DFT results

At the HSE06 hybrid DFT level, the complex formed by an Au substitutional and a Se substitutional in diamond cubic Si [Fd-3m] (charge +1, spin 1, about C3v symmetry, nucleus: Si with 4 Si at 2.35 to 2.36 Å, 5.92 Å from the atom with the most spin, mean of 6 alike) (remark: the ground state is unsure; the isotropic part lacks core polarization) shows an isotropic hyperfine constant a(²⁹Si) of -10.9 MHz and a silicon-29 dipolar hyperfine coupling constant (A∥ − A_iso)/2 of -2.34 MHz. At the HSE06 hybrid DFT level, the complex formed by a Ga-for-Si substitution and an O-for-C substitution in 4H-SiC (4H polytype, charge 0, spin 1/2, on the hexagonal site of Si and the quasi-cubic site of C, about C1 symmetry, nucleus: Si with 3 C at 1.85 Å, with the most spin) (remark: the isotropic part lacks core polarization) shows an isotropic hyperfine constant a(²⁹Si) of -232 MHz and a silicon-29 dipolar hyperfine coupling constant (A∥ − A_iso)/2 of -55.7 MHz.